amorphous InGaZnO4 of low density (4.75 g/cm³), O atom (neighbours Zn at 1.89 Å (which has 4 O), In at 2.06 Å (5 O), In at 2.10 Å (5 O)), defect-free, quenched sample 5, 1 eV broadening, energy scale calibrated to ZnO's measured peak; r2SCAN with a full core hole (remark: not checked against measurements; a learned potential made the glass); peak cross-section of the O K-edge absorption (1st of 4 peaks): 0.90 Mb; peak cross-section of the O K-edge absorption (2nd of 4 peaks): 0.78 Mb; peak cross-section of the O K-edge absorption (3rd of 4 peaks): 0.69 Mb; peak cross-section of the O K-edge absorption (4th of 4 peaks): 0.40 Mb
amorphous indium gallium oxide with an atomic In:Ga ratio of 2:1, O atom (neighbours Ga at 2.01 Å (which has 5 O), In at 2.14 Å (5 O), In at 2.15 Å (6 O), In at 2.37 Å (6 O)), pristine structure from quench run 4, 1 eV line broadening, absolute energy scale set by the measured peak of ZnO; r2SCAN with a full core hole (remark: not checked against measurements; a learned potential made the glass); peak cross-section of the O K-edge absorption (1st of 3 peaks): 1.14 Mb; peak cross-section of the O K-edge absorption (2nd of 3 peaks): 0.65 Mb; peak cross-section of the O K-edge absorption (3rd of 3 peaks): 0.79 Mb